According to HSE06, Sc incorporated on the Si sublattice adjacent to As incorporated on the Si sublattice (ScSi–AsSi) in 4H-carborundum (4H polytype, charge +1, spin 1/2, on the hexagonal site of Si and the quasi-cubic site of Si, about Cs symmetry, nucleus: As with 4 C at 1.88 to 1.94 Å, part of the defect, 5.11 Å from the atom with the most spin) has an eQV_zz/h at the ⁷⁵As nucleus of -21.1 MHz, an electric field gradient asymmetry parameter of 0.23 and a Voronoi atomic spin population ρ of 0.000 electrons.